DFT results

Formula; Space group; System; Functional; Result; measured
rhombohedral CdMn3Te4; R3m; under biaxial strain of +2.4% in the (0001) plane; GGA-PBE; "a-axis lattice constant 4.671 Å; unit-cell parameter c 43.40 Å; density 4.785 g/cm3; mean NN distance 2.777 Å; shortest Cd–neighbor distance in the first coordination shell 2.872 Å; distance from Cd to its farthest first-shell neighbor 2.873 Å"; -
BN; F-43m; -; AM05; calculated band gap Eg 4.39 eV; band gap 6.4 eV (zincblende, 300 K)